Calculated properties

trigonal Sn6GeSi5 in P3m1, -1.5% (11-20) biaxial strain | PBEsol | volume 26.6 Å³/atom
LiRuPb2O6 in I4/m | r²SCAN | a 5.435 Å | unit cell dimension c 8.135 Å | crystallographic density Dx 8.546 g cm⁻³ | average nearest-neighbour interatomic distance 2.031 Å